First-principles data

a 2-atom Zn cluster on Si(111), with one H on each top Si atom, lowest form found, unreacted with the surface by rev-vdW-DF2 (remark: the same calculation in r2SCAN+rVV10 missed its lab check) → binding energy per atom against isolated adatoms (positive if bound) 0.03 eV, energy to detach one atom as an isolated adatom 0.06 eV, energy per atom relative to the bulk metal 0.97 eV, binding energy per atom against free atoms (positive if bound) 0.13 eV
Pt_2 on TiN(111):O, with O in all sites of the next N layer, most stable configuration found, no reaction with the surface by r²SCAN+rVV10 (remark: this method missed its lab check; rests on an intact structure that is metastable against reacting with the surface; an idealized termination) → binding energy per atom against isolated adatoms (positive if bound) 0.81 eV, energy to detach one atom as an isolated adatom 1.63 eV, energy per atom relative to the bulk metal 3.50 eV, binding energy per atom against free atoms (positive if bound) 2.61 eV
5-atom rhodium nucleus on the clean GaN(10-10) surface, most stable configuration found, no reaction with the surface by rev-vdW-DF2 (remark: the same calculation in r2SCAN+rVV10 missed its lab check; a larger cell may hold a lower, longer shape) → binding energy per atom against isolated adatoms (positive if bound) 1.13 eV, energy to detach one atom as an isolated adatom 1.68 eV, energy per atom relative to the bulk metal 1.56 eV, binding energy per atom against free atoms (positive if bound) 4.56 eV, energy to split into adsorbed clusters of 3 and 2 atoms 1.26 eV
a 2-atom Au cluster on monolayer MoS2, lowest form found, unreacted with the surface by r²SCAN+rVV10 (remark: this method missed its lab check) → binding energy per atom against isolated adatoms (positive if bound) 0.96 eV, energy to detach one atom as an isolated adatom 1.92 eV, energy per atom relative to the bulk metal 1.82 eV, binding energy per atom against free atoms (positive if bound) 2.00 eV
In_2 on clean Ta-terminated θ-TaN(0001), most stable configuration found, no reaction with the surface by RPBE (remark: the same calculation in r2SCAN+rVV10 missed its lab check) → binding energy per atom against isolated adatoms (positive if bound) 0.08 eV, energy to detach one atom as an isolated adatom 0.17 eV, binding energy per atom against free atoms (positive if bound) 2.73 eV
a 6-atom Al cluster on α-cristobalite SiO2(101) with 4.9 single silanols per nm², lowest form found, unreacted with the surface by r²SCAN+rVV10 (remark: this method missed its lab check; may include a change of the surface itself; rests on an intact structure that is metastable against reacting with the surface) → binding energy per atom against isolated adatoms (positive if bound) 1.58 eV, energy to detach one atom as an isolated adatom 2.59 eV, energy per atom relative to the bulk metal 1.44 eV, binding energy per atom against free atoms (positive if bound) 2.30 eV, energy to split into adsorbed clusters of 4 and 2 atoms 3.56 eV, energy to split into adsorbed clusters of 3 and 3 atoms 3.26 eV
a 4-atom Rh cluster on bare AlN(10-10), lowest form found, unreacted with the surface by rev-vdW-DF2 (remark: the same calculation in r2SCAN+rVV10 missed its lab check; a larger cell may hold a lower, longer shape) → binding energy per atom against isolated adatoms (positive if bound) 0.81 eV, energy to detach one atom as an isolated adatom 0.96 eV, energy per atom relative to the bulk metal 1.62 eV, binding energy per atom against free atoms (positive if bound) 4.49 eV, energy to split into adsorbed clusters of 2 and 2 atoms 0.85 eV
6-atom Zn cluster on the bare α-Al2O3(0001) surface, most stable configuration found, no reaction with the surface by HSE06+D3(BJ)//r²SCAN+rVV10 (remark: the same calculation in r2SCAN+rVV10 missed its lab check; the program warned about an electronic state; the flat form isn't level) → binding energy per atom against isolated adatoms (positive if bound) 0.65 eV
a 3-atom In cluster on graphene, lowest form found, unreacted with the surface by r²SCAN+rVV10 (remark: this method missed its lab check) → binding energy per atom against isolated adatoms (positive if bound) 0.38 eV, energy to detach one atom as an isolated adatom 0.70 eV, binding energy per atom against free atoms (positive if bound) 1.24 eV
Au_4 adsorbed on the (2×2) O(hcp)/Ru(0001) surface at 0.25 ML O coverage, most stable configuration found, no reaction with the surface by PBEsol (remark: the same calculation in r2SCAN+rVV10 missed its lab check; a larger cell may hold a lower, longer shape) → binding energy per atom against isolated adatoms (positive if bound) 0.18 eV, energy to detach one atom as an isolated adatom 0.29 eV, energy per atom relative to the bulk metal 0.41 eV, binding energy per atom against free atoms (positive if bound) 3.32 eV, energy to split into adsorbed clusters of 2 and 2 atoms 0.39 eV
a 3-atom Ru cluster on Si0.5Ge0.5(100)-(2×1), with one H on each dimer atom, lowest form found, including any reaction with the surface by rev-vdW-DF2 (remark: the same calculation in r2SCAN+rVV10 missed its lab check; an atom lies within the surface; may include a change of the surface itself; it reacts with the surface, and a lower structure may well be missing) → binding energy per atom against isolated adatoms (positive if bound) 1.31 eV
a 2-atom Au cluster on 4H-SiC(0001), with one H on each top Si atom, lowest form found, including any reaction with the surface by rev-vdW-DF2 (remark: the same calculation in r2SCAN+rVV10 missed its lab check; it reacts with the surface, and a lower structure may well be missing) → binding energy per atom against isolated adatoms (positive if bound) 1.05 eV, energy per atom relative to the bulk metal 1.29 eV, binding energy per atom against free atoms (positive if bound) 2.08 eV
a 6-atom Pt cluster on monolayer WSe2, lowest form found, unreacted with the surface by r²SCAN+rVV10 (remark: this method missed its lab check) → binding energy per atom against isolated adatoms (positive if bound) 1.32 eV, energy to detach one atom as an isolated adatom 2.04 eV, energy per atom relative to the bulk metal 2.12 eV, binding energy per atom against free atoms (positive if bound) 3.99 eV, energy to split into adsorbed clusters of 4 and 2 atoms 2.94 eV, energy to split into adsorbed clusters of 3 and 3 atoms 3.11 eV
a 5-atom Ir cluster on bare β-Si3N4(0001), lowest form found, unreacted with the surface by r²SCAN+rVV10 (remark: this method missed its lab check; the surface is metastable, as it has a lower form; the flat form isn't level) → binding energy per atom against isolated adatoms (positive if bound) 0.17 eV, energy to detach one atom as an isolated adatom -0.19 eV, energy per atom relative to the bulk metal 1.40 eV, binding energy per atom against free atoms (positive if bound) 6.18 eV, energy to split into adsorbed clusters of 3 and 2 atoms -1.31 eV
adsorbed Mo cluster of size n = 6 on Ag(111), most stable configuration found, no reaction with the surface by r²SCAN+rVV10 (remark: this method missed its lab check; rests on an intact structure that is metastable against reacting with the surface) → binding energy per atom against isolated adatoms (positive if bound) 1.71 eV, energy per atom relative to the bulk metal 2.33 eV, binding energy per atom against free atoms (positive if bound) 3.66 eV, energy to split into adsorbed clusters of 4 and 2 atoms 2.04 eV, energy to split into adsorbed clusters of 3 and 3 atoms 2.55 eV